First-principles data

| crystal | case | theory | remark | thermochemical threshold E$_{th}$(0 K) [eV] |
|---|---|---|---|---|
| gas-phase dissociative electron attachment e⁻ + Mo(iPrCp)2H → Mo(iPrCp)2⁻ + H | - | ωB97M-V//ωB97X-D3(BJ) | not checked against measurements | 2.11 |
| process TaCl$_3$(NH$_2$)(g) + e⁻ → TaCl$_2$(NH$_2$)(g) + Cl⁺(g) + 2e⁻ | - | B2GP-PLYP-D3(BJ)//ωB97X-D3(BJ) | not checked against measurements; a ground state's spin is unsure | 17.38 |
| process PBr$_2$(g) + e⁻ → PBr(g) + Br⁺(g) + 2e⁻ | - | r²SCAN-D4//ωB97X-D3(BJ) | not checked against measurements | 14.59 |
| gas-phase dissociative electron attachment e⁻ + B(NHMe)3 → B(NHMe)2 + NHMe⁻ | - | r²SCAN-D4//ωB97X-D3(BJ) | not checked against measurements | 4.43 |
| process CHF$_2$CF$_2$CHF$_2$(g) + e⁻ → CHF$_2$CF$_2$CF$_2$(g) + H⁺(g) + 2e⁻ | parent molecule: 1,1,2,2,3,3-hexafluoropropane | r²SCAN-D4//ωB97X-D3(BJ) | - | 17.70 |
| gas-phase dissociative ionization e⁻ + InMe2(OH) → InMe2⁺ + OH + 2 e⁻ | - | PBE0-D3(BJ)//ωB97X-D3(BJ) | not checked against measurements | 9.64 |
| gas-phase ion-pair formation e⁻ + SiMeF → SiMe⁺ + F⁻ + e⁻ | - | r²SCAN-D4//ωB97X-D3(BJ) | not checked against measurements | 10.09 |
| gas-phase dissociative ionization e⁻ + PH2(tBu) → PH(tBu) + H⁺ + 2 e⁻ | - | CCSD(T)//ωB97X-D3(BJ) | not checked against measurements | 17.05 |
| gas-phase ion-pair dissociation e⁻ + Nb(O)H3 → NbH3⁺ + O⁻ + e⁻ | - | CCSD(T)//ωB97X-D3(BJ) | not checked against measurements; some of this molecule's thresholds have a large triples correction | 14.78 |
| the gas-phase dissociative electron attachment e⁻ + InMe2Cl → InMeCl⁻ + CH3 | - | ωB97M-V//ωB97X-D3(BJ) | not checked against measurements | 0.59 |
| gas-phase dissociative ionization e⁻ + SeH(NEtMe) → SeH + NEtMe⁺ (rearranged) + 2 e⁻ | - | B2GP-PLYP-D3(BJ)//ωB97X-D3(BJ) | not checked against measurements | 7.15 |
| gas-phase reaction e + ZnCl$_2$(NH$_3$) → NH$_3$⁺ + ZnCl$_2$ + 2e | - | PBE0-D3(BJ)//ωB97X-D3(BJ) | not checked against measurements | 10.88 |